We ran PET-OMAD-S (machine-learned potential) on RbInO2 in R-3m, No. 166 and found that its bulk modulus is 92 GPa.
We ran HSE on Hg3PbS3Te in Pmn21, No. 31 and found that its energy of formation is -0.27 eV/atom.
We ran GGA-PBEsol on Hf2SnPtS8 in C2/m, No. 12 (remark: without LO-TO splitting) and found that its top optical phonon is 331 cm-1.
We ran r²SCAN on NaLiSn2Br6 in R3 (on the lattice of NaLiSn2Cl6) and found that its lowest optical phonon at the zone centre (negative if imaginary) is 45.57 cm⁻¹.
We ran LDA on CrFeIr2 in I-4m2 and found that its density of states within about 0.2 eV of the Fermi level is 1.187 states/eV per atom, its mean Fermi velocity is 3.526 10⁵ m/s and its largest spin moment on one atom is 0.000 μB.
When In5P2As3 in C2, No. 5 is calculated with r2SCAN+D3(BJ)-ATM (remark: doubtful: it includes the strain energy of another functional's geometry), the energy of formation is -0.37 eV/atom.
When CNH6F in R3m, No. 160 ((0001) biaxial strain, ε = +1%) is calculated with HSE06+D3, the volume is 8.2 Å³/atom.
We ran DSH on Zn3SeS2 in Cc, No. 9 and found that its computed band gap is 3.64 eV.